{"formula": "Q³ α-cristobalite SiO2(101) surface (4.9 SiOH nm⁻²)", "case": "band of the C-H stretch of CH3 bonded to N (mixed with the antisymmetric C-H stretch of CH3 bonded to N; the higher in wavenumber of 2 such; one mode per cell) at the reacting site after the step La-O-H* + Hf(NMe2)4 → La-O-Hf(NMe2)3* + HNMe2 (earlier: LaCp3 binds at O-H and loses Cp as CpH, then H2O replaces the grafted group's Cp with OH, releasing CpH (twice)), A_cell = 1.6 nm²", "xc": "r2SCAN+rVV10", "remark": "such values missed their lab check in r2SCAN+rVV10; other bonds also changed, which the equation doesn't show; the product may have lower forms", "ν̃_harm [cm-1]": 2960, "Morse-corrected vibrational frequency [cm-1]": 2821, "harmonic frequency of the deuterated isotopologue (D replacing H) [cm-1]": 2180}